We ran r²SCAN on Heusler compound CrRu2Si and found that its V/N is 13 Å^3/atom.

We ran r²SCAN on In5Pt2Ca4 in P2/m and found that its abs. cross section per particle volume (small sphere in water, 400–700 nm) is 26 μm²/μm³ and its abs. cross section per particle volume (small sphere in water, 700–1350 nm) is 5.2 μm²/μm³.